{"compound": "Rb4H4TeS3", "space_group": "Cm", "method": "DFT-PBEsol", "mean radius of the first coordination shell around the rubidium site [Å]": 2.965}